Computed values

| crystal | space group | system | functional | ratio of POP to total scattering rate for holes in the pristine crystal at T = 300 K [%] | valence-band deformation potential [eV] | electronic dielectric constant supplied to AMSET | relative permittivity εr (static, AMSET input) | ħω_po [meV] | longitudinal elastic constant cl (input to AMSET) [GPa] |
|---|---|---|---|---|---|---|---|---|---|
| Ba2ZnWO6 | Fm-3m | temperature: 300, carriers: holes, doping: 19 | r2SCAN | 92 | 2.2 | 4.6 | 32.0 | 59 | 225 |